DFT results

| Formula | Symmetry | Method | ΔH_f [eV/atom] |
|---|---|---|---|
| BaSrPb2Cd4O8 | I4/mmm | r²SCAN | -1.49 |
| Cu3NbO4 | I-42m | r²SCAN | -1.34 |
| LaV3SiBi | Amm2 | r²SCAN | -0.61 |
| NaMnNbO3 | P3m1 | r2SCAN+U | -2.28 |
| CoNiGe | P63/mmc | r²SCAN | -0.13 |
| Cs2Sr(TeO4)(TeO3) | P3m1 | r²SCAN | -1.73 |
| MgAl2TeSe3 | R3m | r2SCAN+rVV10 | -1.02 |
| PtO(SeO4) | C2/c | r2SCAN+rVV10 | -0.47 |
| MgV2Se4 | C2/m | r2SCAN+rVV10 | -1.13 |
| ZrSiSe4 | P2/m | r2SCAN+rVV10 | -1.01 |
| CrP2N5 | P-1 | r2SCAN+rVV10 | -0.50 |
| GaSnTaS5 | P-3 | r2SCAN+rVV10 | -0.82 |
| Fe2Co2B | Pmmn | r²SCAN | -0.21 |
| FeTe4 | P21/c | r2SCAN+rVV10 | -0.01 |
| Ba3Mn3O7 | C2/c | r²SCAN | -2.48 |
| PtGaSi2 | P-3m1 | r²SCAN | -0.40 |
| Ba6Si | P21/m | r²SCAN | -0.18 |
| Ge2Bi5 | Pmna | r2SCAN+rVV10 | 0.05 |
| MgW2O6 | Pmn21 | r2SCAN+U | -2.27 |
| LaBiZnO4 | P21/c | r2SCAN+rVV10 | -2.25 |
| Mo5O14Cl2 | P21 | r2SCAN+rVV10 | -1.98 |
| CuZnCoFeS4 | P2 | r2SCAN+rVV10 | -0.61 |
| Sr2LaScO5 | P21/c | r²SCAN | -3.41 |
| BaNi2Fe2N4 | P21/m | r²SCAN | -0.27 |